{"formula": "Cs3CoF5", "sg": "I4/mcm", "xc": "r²SCAN+U shifted to the HSE06 gap", "onset of direct absorption at 1 per μm [eV]": 5.34, "calculated onset above band gap [eV]": 0.19, "onset of direct absorption at 10 per μm [eV]": 8.07, "direct absorption at 589 nm [per μm]": 0.00, "efficiency of an ideal solar cell 0.5 μm thick by direct absorption [%]": 0.0}
{"formula": "Th2NpN5", "sg": "C2/c", "xc": "r²SCAN", "electron mass (at 8° from c) [m_e]": 9.4, "electron mass (at 8° from the normal to the bc plane) [m_e]": 16, "electron mass (along b) [m_e]": 38}